At the RPBE level, Ag-doped Ir Σ5 (210)[001] symmetric tilt grain boundary (fcc) (one solute per 0.83 nm² of boundary area) (remark: the same calculation in r2SCAN missed its lab check) shows an energy change on moving the solute from a substitutional site in bulk Ir to the most stable segregation site of -1.02 eV.